Computed values

Crystal  Space group  Theory  Enthalpy of formation [eV atom⁻¹]
Ca-Y-Bi compound CaY7Bi8  Fm-3m, cubic  r²SCAN  -1.10